Simulation summary

When NbIr2 [Cmcm] is calculated with SevenNet-0 (machine-learned potential) (remark: doubtful: it relaxed to a cell whose proportions differ from the given one's by over 8%), the ΔHf is -0.53 eV atom⁻¹. When C₈H₂₄N₆NiO₄ [P1̄, #2] is calculated with LDA+U, the computed E_gap is 1.90 eV. We ran DFT-PBE on ordered Hf₀.₅Zr₁.₅Co [Fd3̄m, #227] and found that its unit-cell edge length a is 12.12 Å. We ran DFT-HSE06 on F2 Mn1 Ni1 O2 [Cmmm, #65] (remark: not the ground state; doubtful: it includes the strain energy of another functional's geometry) and found that its ΔHf is -1.83 eV atom⁻¹. When Lu1 O3 Y1 [Pnma, #62] (under biaxial strain of -1.5% in the (100) plane) is calculated with DFT-PBEsol (remark: doubtful), the CBM effective mass is 0.46 m_e. When Bi2 Cl1 S4 Y1 [C2/m, #12] (at the lattice parameters of Bi₂InS₄Cl) is calculated with DFT-PBEsol, the polycrystalline transverse sound velocity is 2.334 km s⁻¹ and the Debye temperature from elastic wave velocities is 273.7 K. We ran BEEF-vdW on Ge3 V5 [P6₃/mcm, #193] and found that its computed E_gap is 0.00 eV. Experimentally, Ge3 V5 (I4/mcm) has a band gap of 0 eV (metallic, no gap). When Al1 Co1 Pt1 [P6̄2m, #189] is calculated with DFT-r2SCAN, the DOS near EF (about ±0.2 eV) is 0.364 states/eV per atom, the electron spin polarization in an energy window around EF is -20.28 %, the modulus of rigidity (Hill average) is 43.08 GPa, the aggregate Young's modulus Y (VRH) is 119.4 GPa, the largest atomic spin magnetic moment is 1.507 μB and the ΔE (vs. C2/m phase) is 166.1 meV atom⁻¹. When Ni2 Pt5 [I4/mmm, #139] (ε_[110] = +1.5%, uniaxial) is calculated with DFT-PBEsol, the net spin moment is 0.21 μB per atom. When Mg1 N2 Ti1 [P3m1, #156] is calculated with TASK, the computed direct gap Eg,dir is 2.411 eV. We ran PET-OMAD-S (machine-learned potential) on Hf1 N3 Ta1 V1 [P3m1, #156] and found that its second-order elastic constant C44 is 186.5 GPa, its polycrystalline Poisson's ratio ν (Hill average) is 0.310, its longitudinal sound velocity vl (polycrystalline) is 5.827 km s⁻¹, its polycrystalline transverse sound velocity is 3.057 km s⁻¹ and its Debye temperature from elastic wave velocities is 470.5 K. When Ir4 Ni1 Pt1 [Pm, #6] is calculated with MACE-MPA-0 (machine-learned potential), the ΔHf is 0.07 eV atom⁻¹. When Mn2Zr3SiSn3 [P63/mcm] is calculated with DFT-PBE, the average volume per atom is 19.8 A^3/atom. When Cr1 F6 Tl1 [R3̄, #148] is calculated with DFT-r2SCAN, the ΔHf is -2.54 eV atom⁻¹. When Cd4 Hg2 S3 Se3 [P3m1, #156] (at p = 3 GPa) is calculated with MACE-MPA-0 (machine-learned potential), the average volume per atom is 26.9 A^3/atom. We ran MVS on Ba1 Mn2 P1 Sb1 [I4mm, #107] (opposite spins on successive (110) layers) and found that its DOS near EF (about ±0.4 eV) is 0.321 states/eV per atom, its electron spin polarization in an energy window around EF is -16.88 % and its largest atomic spin magnetic moment is 3.647 μB. When Bi3SbV4O16 [P2] (-0.8% biaxial strain in the (100) plane) is calculated with DFT-PBEsol (remark: doubtful), the directionally averaged hole effective mass (harmonic mean) is 1.567 m_e. We ran DFT-PBEsol on palmierite-type K₂PbMo₂O₈ (at the lattice parameters of Tl₂PbMo₂O₈) and found that its directionally averaged hole effective mass (harmonic mean) is 1.166 m_e. We ran SevenNet-l3i5 (machine-learned potential) on Al3 As2 Ga1 P2 [Amm2, #38] and found that its average volume per atom is 22.0 A^3/atom. When CrVF6 [R-3] is calculated with DFT-PBEsol, the largest atomic spin magnetic moment is 2.907 μB. When Cu1 Ir1 Nb1 Ru1 [Pmmm, #47] is calculated with DFT-PBEsol, the minimum optical phonon frequency ω_min at the Γ point (imaginary modes negative) is 130.6 cm^-1. When Ca1 La2 Mn1 O6 [R3̄, #148] is calculated with DFT-PBEsol, the net spin moment is 0.30 μB per atom. When Ni4 Pd3 Pt1 [I4/mmm, #139] (under biaxial strain of +3% in the (001) plane) is calculated with DFT-r2SCAN, the net spin moment is 0.60 μB per atom. When Sc1 Se1 Y1 [P4/nmm, #129] (at the lattice parameters of YScTe) is calculated with DFT-r2SCAN, the average nearest-neighbor distance is 3.040 Å and the mean distance between the selenium site and the 9 closest atoms is 3.084 Å.